Computed values

In the lab, Mg2GeSe4 (orthorhombic, Pnma) shows a band gap of 2.02 eV (single crystal). Calculations on Mg2GeSe4 (space group Fd-3m) with rSCAN yield a calculated band gap Eg of 0.00 eV.

Calculations on K2CdCl2Br2 (space group No. 139) (using the Rb2CdCl2Br2 cell parameters) with r²SCAN yield a calculated band gap Eg of 3.36 eV.

With r2SCANh, we obtain for InGaPAs (space group No. 156) (ε_biax = -0.8% in the (10-10) plane) a calculated band gap Eg of 0.95 eV.

With LDA, we obtain for Ge3TiO8 (space group P2/m) a calculated band gap Eg of 1.34 eV.